Computed values

We ran LAK on r2SCAN geometries on an O atom (bonded to 2 In, 1 Ga and 1 Zn; 2.74 Å from the defect) at an O vacancy holding one H (charge +1; as H on metal; the missing O was bonded to 1 In and 3 Zn; nearest metals Zn at 1.9 Å, In at 1.9 Å, Zn at 2.0 Å, Zn at 3.1 Å and Zn at 3.2 Å) in low-density a-InGaZnO4 (ρ = 4.75 g/cm³) (remark: such values missed their lab check; a learned potential made the glass) and found that its C_Q (e²qQ/h) of ¹⁷O is 3.21 MHz.